Calculated properties

Within DFT-r2SCAN, Ca2AuIn8 [P4/mmm] is found to have a CIELAB lightness L* of 90, a CIE a* of 1, a yellowness (b*) of 1 and a C*_ab of 2.
ZrPd7Sb2 [I4/mmm] was studied in DFT-r2SCAN, where its CIELAB lightness L* equals 82, its CIE a* equals -3, its yellowness (b*) equals 2 and its C*_ab equals 4.
Within DFT-r2SCAN, LaRuGa4 [Pmma] is found to have a CIELAB lightness L* of 79, a CIE a* of -2, a yellowness (b*) of 5 and a C*_ab of 5.
BaZn2Ge2 [I4/mmm] was studied in DFT-r2SCAN, where its CIELAB lightness L* equals 80, its CIE a* equals 1, its yellowness (b*) equals 7 and its C*_ab equals 7.
Within DFT-r2SCAN, Ta3WMo [C2/m] is found to have a CIELAB lightness L* of 79, a CIE a* of 0.00, a yellowness (b*) of 3 and a C*_ab of 3.
Within DFT-r2SCAN, Ti4SnSbN2 [P-6m2] is found to have a CIELAB lightness L* of 77, a CIE a* of 1, a yellowness (b*) of 1 and a C*_ab of 2.
Within DFT-r2SCAN, Sr2Au4In2Al [I4/mmm] is found to have a CIELAB lightness L* of 84, a CIE a* of 5, a yellowness (b*) of 5 and a C*_ab of 7.
Within DFT-r2SCAN, Ni3Si [P63/mmc] is found to have a CIELAB lightness L* of 81, a CIE a* of 2, a yellowness (b*) of 3 and a C*_ab of 3.